DFT results

r²SCAN gives NbPd14Au (P4/mmm) a cell length a of 5.605 Å and a unit cell dimension c of 7.732 Å.
MS0 gives substitutional Bi on the Te site in Rb2KTeH (P4/mmm) (substituted fraction x = 1/8) (remark: doubtful: it includes the strain energy of another functional's geometry) a substitution energy of 2.81 eV.
TASK predicts that a (100)-oriented Cu2In2Sb surface (C2/m) (film 8.6 angstroms in thickness) has a work function φ of 3.91 eV.
r²SCAN predicts that Sn substituting for Al (next to 6 Al, 3 Ta and 3 Ti) in Ti3Ta2Al2C3 (R3m) (1 in 8) has a density of states N(E) averaged over approximately EF ± 0.4 eV of 0.330 states/eV per atom.
PET-OMAD-S (machine-learned potential) predicts that the (11-20) surface of ScZrN2 (R-3m) (9.6 Å film) has a surface energy of 3.00 J/m².
r²SCAN gives Pt3AuB4 (C222) an optical reflectivity at a wavelength of 589 nm of 38.57 %, a real part of the complex refractive index at 589 nm of 2.662, a k at 589 nm of 1.981, a real part of the complex refractive index at 193 nm of 1.656 and a k at 193 nm of 1.812.
rMS-RPBEl gives a (11-20)-oriented CaLa2P surface (R-3m) (film 8.0 angstroms in thickness) (remark: doubtful: it includes the strain energy of another functional's geometry) a surface energy of 0.72 J/m².
PBEsol gives MnRh3Pt (P21/m) (remark: not the ground state) a cell length a of 5.933 Å, a b-axis lattice constant of 3.800 Å, a unit cell dimension c of 6.014 Å, a calculated density of 13.69 g/cm³, a mean NN distance of 2.599 Å and a conventional unit cell angle β of 90.83 deg.
HSE06 predicts that Sn2TiSe6 (P-31m) has a density of states N(E) averaged over approximately EF ± 0.4 eV of 0.160 states/eV per atom.
r²SCAN gives a (11-20)-oriented Pt2NiAg surface (R-3m) (film 8.2 angstroms in thickness) a magnetic moment of 0.45 μB/atom.
r²SCAN gives Sc6RhAs2 (P31m) a density of states N(E) averaged over approximately EF ± 0.4 eV of 1.079 states/eV per atom.
HSE06 gives a (10-10)-oriented Zr3Co2PtAl3 surface (P-62m) (film 6.0 angstroms in thickness) a density of states N(E) averaged over approximately EF ± 0.2 eV of 0.792 states/eV per atom.